Calculated properties

Pt$_{3}$Ni/amorphous Al$_{2}$O$_{3}$
functional: r²SCAN
remark: a learned potential made the glass; this method failed a lab check: effective work function on HfO₂
Φ$_{m}$,eff: 5.108 eV

tetragonal FePt (100) on top of cubic BP (110)
functional: r2SCAN+rVV10
shortest interatomic distance across the interface: 2.14 Å
interface dipole: -0.61 eV